DFT-PBEsol gives La4ZnCd2HgSi4 in C2 an avg. distance from Zn to its 3 NNs of 2.394 Å and an avg. distance from Hg to its 3 NNs of 2.549 Å.